First-principles data

copper adatom on aluminum (110) by r2SCAN+rVV10 (remark: this method missed its lab check on metal adatoms; the adatom is metastable, as it's lower once it enters or rearranges the surface) → atomic adsorption energy with respect to the isolated atom (negative means binding) -4.027 eV
a single Co adatom on monolayer MoTe2 by HSE06+D3(BJ)//r2SCAN+rVV10 (remark: the same calculation in r2SCAN+rVV10 missed its lab check on metal adatoms; the adatom is metastable, as it's lower once it enters or rearranges the surface) → atomic adsorption energy with respect to the isolated atom (negative means binding) -1.292 eV
one adsorbed iridium atom on the (100) surface of Ir by DFT (PBEsol) (remark: the same calculation in r2SCAN+rVV10 missed its lab check on metal adatoms) → atomic adsorption energy with respect to the isolated atom (negative means binding) -7.393 eV
a single Ru adatom on Mo(110) with Ni in a quarter of its top layer by r2SCAN+rVV10 (remark: this method missed its lab check on metal adatoms; the program warned about an electronic state; the added element's arrangement is assumed) → atomic adsorption energy with respect to the isolated atom (negative means binding) -6.164 eV
a single Mo adatom on one layer of pseudomorphic Pd on Cu(111) by DFT (PBEsol) (remark: the same calculation in r2SCAN+rVV10 missed its lab check on metal adatoms; a lower site may have been missed; the adatom is metastable, as it's lower once it enters or rearranges the surface; the adatom is partly embedded, or the surface buckles under it; functionals disagree on its spin; the added element's arrangement is assumed) → atomic adsorption energy with respect to the isolated atom (negative means binding) -3.719 eV
lone Ru adatom on 1.5% biaxially compressed Co(0001) by RPBE (remark: the same calculation in r2SCAN+rVV10 missed its lab check on metal adatoms) → atomic adsorption energy with respect to the isolated atom (negative means binding) -4.162 eV
adsorbed Ru monomer on the clean (0001) surface of beta-Si3N4 by rev-vdW-DF2 (remark: the same calculation in r2SCAN+rVV10 missed its lab check on metal adatoms; the surface is metastable, as it has a lower form) → atomic adsorption energy with respect to the isolated atom (negative means binding) -5.574 eV
single Co adatom on Ru(0001) with Mn in a quarter of its top layer by r2SCAN+rVV10 (remark: this method missed its lab check on metal adatoms; the added element's arrangement is assumed) → atomic adsorption energy with respect to the isolated atom (negative means binding) -4.119 eV
a single Mo adatom on Ta(110) with Ir in a quarter of its top layer by r2SCAN+rVV10 (remark: this method missed its lab check on metal adatoms; the added element's arrangement is assumed) → atomic adsorption energy with respect to the isolated atom (negative means binding) -4.885 eV
As adatom on bare InAs(110) by HSE06+D3(BJ)//r2SCAN+rVV10 (remark: not checked against measurements) → atomic adsorption energy with respect to the isolated atom (negative means binding) -1.969 eV
single Ru adatom on W(110) with Mn in a quarter of its top layer by DFT (PBEsol) (remark: the same calculation in r2SCAN+rVV10 missed its lab check on metal adatoms; the added element's arrangement is assumed) → atomic adsorption energy with respect to the isolated atom (negative means binding) -7.562 eV
isolated B adatom on single-layer MoS2 by DFT (PBEsol) (remark: not checked against measurements; the adatom is metastable, as it's lower once it enters or rearranges the surface) → atomic adsorption energy with respect to the isolated atom (negative means binding) -3.220 eV
gold adatom on nickel (111) by r2SCAN+rVV10 (remark: this method missed its lab check on metal adatoms) → atomic adsorption energy with respect to the isolated atom (negative means binding) -3.591 eV
Pt adatom on bare AlN(10-10) by rev-vdW-DF2 (remark: the same calculation in r2SCAN+rVV10 missed its lab check on metal adatoms) → atomic adsorption energy with respect to the isolated atom (negative means binding) -4.211 eV
a single Mo adatom on bare GaN(10-10) by DFT (PBEsol) (remark: the same calculation in r2SCAN+rVV10 missed its lab check on metal adatoms; the adatom is metastable, as it's lower once it enters or rearranges the surface) → atomic adsorption energy with respect to the isolated atom (negative means binding) -3.341 eV
adsorbed H monomer on the clean (001) surface of beta-Mo2N by RPBE (remark: not checked against measurements) → atomic adsorption energy with respect to the isolated atom (negative means binding) -2.578 eV